{"formula": "Rh₂Co₃Ni", "sg": "C2/m, No. 12", "case": "[001] axis strained uniaxially by -1%", "xc": "HSE06", "total magnetic moment per atom [Bohr magnetons per atom]": 1.54}
{"formula": "Ba₂ZnSbO₆", "sg": "Fm3̄m, No. 225", "xc": "r2SCAN", "remark": "doubtful", "EPC constant λ": 0.370, "electron mean free path at 300 K [nm]": 2.037}
{"formula": "Li₃H₃I₂ClBr₃", "sg": "Cm, No. 8", "case": "+1% biaxial strain parallel to (001), zero out-of-plane strain", "xc": "DD-r2SCANH+SOC", "calculated minimum vertical band gap [eV]": 6.845}
{"formula": "W₃VC₄", "sg": "Amm2, No. 38", "xc": "PBEsol", "cell volume per atom [Å^3/atom]": 10.0}